| formula | space group | case | functional | remark | E_vac − E_F [eV] |
|---|---|---|---|---|---|
| Sn4AgNi2(0001) surface | R-3m | film thickness 8.8 Å | DFT-HSE06 | - | 4.21 |
| CoSeBr | Pmmn | sheet, 2 layers | HISS | doubtful: this k-mesh is coarse for a metal | 7.12 |